Calculated properties

Compound  Space group  Case  Method  Remark  Result
Co4HfZrSi4  Cmmm  at 10 GPa  LAK  -  computed band-gap energy 0.00 eV
GeTeO4  Cmmm  on the lattice of SnTeO4  GW (G0W0 from PBE)  -  computed direct band gap 1.608 eV
Fe3Ni2  C2/m  -1.5% uniaxial strain along [001]  DFT-PBE  -  first-shell Fe bond distance (max.) 2.854 Å; mean transverse strain ε_trans 0.279 %
orthorhombic ZnInAlO₄  Imma, orthorhombic  -3% uniaxial strain parallel to [010]  DFT-PBEsol  -  electron effective mass 0.26 m_0
tetragonal TiVCN  P4/mmm, tetragonal  -  DFT-r2SCAN  -  heat of formation -1.24 eV/atom
In2GaAlS6  P-6m2  -  DFT-PBEsol  without LO-TO splitting  highest optical phonon frequency at Γ 444 cm^-1
tetragonal LaSi₂NbO₈  I4̄m2, tetragonal  under biaxial strain of +2.25% in the (001) plane, other dimensions fixed  PBE0@PBE  -  computed band-gap energy 4.88 eV
tetragonal In₂AlSb₃  I4̄m2, tetragonal  -0.5% isotropic strain within the (001) plane  PET-OMat-S (machine-learned potential)  -  minimum optical phonon frequency ω_min at the Γ point (imaginary modes negative) 38.86 cm^-1
monoclinic NbW₂MoS₅Te₃  Pm, monoclinic  -3% isotropic strain within the (001) plane  r2SCAN+D3(BJ)  -  lattice parameter a 5.589 Å; b lattice parameter 3.179 Å; c-axis length 13.55 Å; D_calc 7.584 g/cm3; mean distance to the closest neighbouring atom 2.484 Å; shortest Nb–neighbor distance in the first coordination shell 2.398 Å
B2 LaMg  Pm-3m  +0.5% biaxial strain in the (110) plane  DFT-PBE  -  D_calc 4.313 g/cm3; mean distance to the closest neighbouring atom 3.435 Å; shortest Mg–neighbor distance in the first coordination shell 3.435 Å; first-shell Mg bond distance (max.) 3.451 Å; out-of-plane strain normal to (110) -0.223 %
orthorhombic MgSnO₂  Imma, orthorhombic  Imm2 ordering  DFT-PBE  -  computed band-gap energy 1.84 eV
hexagonal Na₆CTe  P6̄m2, hexagonal  -  optB88-vdW  -  heat of formation 0.09 eV/atom
rhombohedral CdZnSSe  R3m, rhombohedral  -  PET-OMat-S+D3(BJ) (machine-learned potential)  -  V/N 23.9 Å³ per atom
wurtzite indium(III) nitride  -  +3% uniaxial strain parallel to [0001]  DFT-PBE  -  minimum optical phonon frequency ω_min at the Γ point (imaginary modes negative) 83.17 cm^-1
hexagonal GeCdSeTe  P6̄m2, hexagonal  at the lattice parameters of GeZnSeTe  rev-vdW-DF2  -  electronic density of states near the Fermi level (within about 0.2 eV) 0.575 states/eV per atom
rhombohedral CuZnO₂  R3̄m, rhombohedral  at 12 gigapascals  DFT-PBEsol  doubtful  magnetization M 0.25 Bohr magnetons per atom